Compound; Space group; Case; Functional; Remark; Net magnetic moment [μB/atom]
Pb2MnHgO4; P4/mmm; at p = 7.5 GPa; DFT-HSE06; -; 0.00
BiFeS3; R3m; at p = 8 GPa; revPBE; doubtful; 0.32
CoPt2Ni; Cm; -0.5% uniaxial deformation along [100]; DFT-PBEsol; -; 0.81
CdMnS2; C2/m; +1% (001) biaxial strain; DFT-PBE; -; 0.00